Within r2SCAN+rVV10, a C atom (bonded to H and 3 F) of intact adsorbed CHF3 on clean (-111) face of HfO<sub>2</sub> in the monoclinic phase (coverage 0.76 per nm²) is found to have a C–H bond length of 1.10 angstrom, a smallest bond length d(C–F) of 1.32 angstrom, a largest bonded C–F distance of 1.38 angstrom and a Δz above the uppermost heavy atom of the adsorbate-free surface of 1.7 angstrom.
Within r2SCAN, brittle cleavage parallel to the (110) crystallographic plane of PbSe (lead selenide) in Fm-3m, No. 225 (remark: this method missed its lab check; leaves out plastic flow and lattice trapping) is found to have a minimum Griffith mode-I fracture toughness over crack-front directions of 0.213 MPa m^0.5 and an ideally brittle (Griffith) mode I toughness, maximised over crack front orientation of 0.235 MPa m^0.5.